First-principles data

| Crystal | Space group | System | Functional | Remark | Result |
|---|---|---|---|---|---|
| hydroxylated (101) face of α-cristobalite SiO2 with 4.9 OH nm⁻² present as single silanols | - | band of the bend of OH bonded to Hf and Si (mixed with the Si-O stretch of O bonded to Hf and Si; 2 modes per cell) at the reacting site after the step O-HfCl3* + NH3 → O-HfCl2(NH2)* + HCl (earlier: HfCl4 binds at O-H and loses Cl as HCl), 1.6 nm² surface cell | GGA-PBEsol | not checked against measurements; the product may have lower forms | integrated IR absorption intensity per cell, polarised along the surface normal 460 km/mol |
| rock-salt ScSb | Fm-3m | r2SCAN structure | HSE06 + Boltzmann transport with a constant mean free path | the same calculation in r2SCAN missed its lab check; without dispersion, so weakly bound layers or chains may lie too far apart; the mean Hall coefficient's sign depends on the scattering that is assumed | ordinary R_H at 295 K (low-field limit, negative if electron-like) -6.53 ×10⁻¹⁰ m³/C |
| an adlayer of SiH3 on Si-terminated Mo3Si(110) | - | 1.35 nm² cell | r²SCAN+rVV10//rev-vdW-DF2 | not checked against measurements | ΔE_f per adsorbate at 0.7 nm^-2 vs. SiH4(g) and H2(g), mean -1.31 eV; ΔE_f per adsorbate at 3.0 nm^-2 vs. SiH4(g) and H2(g), mean -1.29 eV; ΔE_f per adsorbate at 3.7 nm^-2 vs. SiH4(g) and H2(g), mean -1.11 eV; ΔE_f per adsorbate at 4.4 nm^-2 vs. SiH4(g) and H2(g), mean -0.98 eV; ΔE_f per adsorbate at 5.9 nm^-2 vs. SiH4(g) and H2(g), mean -0.83 eV |
| substitutional Ta_Hf defect at the (100) 180° domain wall of Pca2_1 HfO2 | - | defect of charge +1 at (0, 0, 0) in paraelectric parent coordinates, one per 51 Å² of wall, tetragonal pattern unreversed, polar layers unshifted, oxygen staying within its cation tetrahedron as the wall advances | r²SCAN on r²SCAN+rVV10 geometries | not checked against measurements; the fixed cell favours places midway through a step; depends on the cell's width; uncorrected for its images' field, which can attract the wall | domain-wall step barrier through the defect, easier direction 0.580 eV; ΔE‡ of the domain-wall step through the defect, harder direction 0.581 eV; highest overall energy barrier for domain-wall motion past the defect in the easier direction 0.580 eV; overall energy barrier for the domain wall to pass the defect, harder direction 0.581 eV |